DFT results

## the gas-phase ion-pair formation e⁻ + Hf(MeCp)2Me(OMe) → Hf(MeCp)Me(OMe)⁺ + MeCp⁻ + e⁻
r2SCAN-D4//ωB97X-D3(BJ) results
remark: not checked against measurements
thermochemical threshold E<sub>th</sub>(0 K): 8.09 eV

## β-Ga<sub>2</sub>O<sub>3</sub> (space group C2/m) doped with 1.6×10²¹ cm⁻³ H (2.78% substitution on the O sublattice), charge-neutral periodic doping, site bonded to 3 gallium atoms (1 tetrahedral), cell fixed to the undoped r2SCAN lattice, dopant site symmetry m, no spin-orbit interaction
HSE06 on r2SCAN geometries results
remark: this method missed its lab check; another form is close in energy, and other methods may prefer it
calculated band gap change of the undoped host at the same electron concentration in a jellium background: -0.168 eV
blue shift of the absorption edge of the undoped host at the same electron concentration in jellium: 1.290 eV
electron optical mass in the jellium-doped pure host at equal carrier density: 0.450 mₑ
intraband plasma frequency of the pure host at equal electron doping with a homogeneous neutralizing background: 2.20 eV

## interstitial O in amorphous Ga-Zn oxide (Ga:Zn = 1:1), at a site where it rests at charge 0 as a peroxide ion, with O bonded to Zn at 2.02 Å, Ga at 2.04 Å, Zn at 2.25 Å, and O bonded to Zn at 1.99 Å, Zn at 2.02 Å
HSE06 results
remark: a learned potential made the glass; not checked against measurements, and a related check on crystals missed; a single hole may be bound too weakly; one site in one model
effective correlation energy U: -0.81 eV

## 3C-carborundum, Mo<sub>Si</sub> center, BTE-RTA, T = 300 K, q = +2, n<sub>def</sub> = 1e20 cm⁻³, carrier-phonon scattering not included
PBEsol (partly with r2SCAN force constants) + T-matrix and Boltzmann transport results
remark: the same calculation in r2SCAN missed its lab check on dopants that give free carriers; the defect's scattering is probably a little low; may not be converged in the phonon mesh; from a small supercell, whose images affect the defect strongly
phonon frequency at 50% thermal conductivity accumulation: 2.1 THz
mean free path below which phonons carry 50% of the heat: 1500 nm